First-principles data

1. KNaTeBr6 in P312, +1% uniaxial strain along [11-20]: r2SCAN calculated band-gap energy 2.84 eV
2. cuprous chromite in Cmcm, +3% uniaxial strain along [100], other dimensions held: B3PW91 calculated band-gap energy 3.48 eV; vs measured: unstrained CuCrO2 (R-3m): band gap = 3.2 eV
3. SrPbHf2O6 in Imm2, +2% uniaxial strain along [001]: r2SCANh calculated E_g^dir 4.831 eV
4. ordered Mg0.5Hg0.5S in P-4m2: PBEsol V/N 23.8 A^3/atom
5. Si5C3SnGe in Cm: SevenNet-l3i5 (machine-learned potential) bulk modulus 96 GPa
6. ordered Cs0.5Rb0.5HTe in Pm, on the lattice of CsRbH2Se2: HSE06 calculated E_g^dir 3.174 eV
7. Cs2HfCl2I4 in C2/m: r2SCAN (remark: doubtful) conduction-band effective mass 1.62 m₀
8. PbRuF6 in R-3: PBEsol frequency of the lowest Γ-point optical mode (negative values denote imaginary frequencies) 86.36 cm^-1
9. KBa2SbO in P4/mmm: BLYP+D3 E_form -1.79 eV atom⁻¹
10. germania in Ama2: HSE06 (remark: doubtful: two programs disagree under PBEsol) mean nearest-neighbor separation 1.738 Å, average distance from Ge to its 4 nearest neighbors 1.739 Å
11. CoW in Pm-3m, on the lattice of CoFe: PBEsol (remark: doubtful: the cells may be in different spin or electronic states, so their differences needn't come from the stated change; without LO-TO splitting) maximum zone-center phonon frequency (no LO-TO splitting) 180 cm^-1
12. Ga7P4As3 in R3m: PBEsol (remark: doubtful) static ε_r 13.8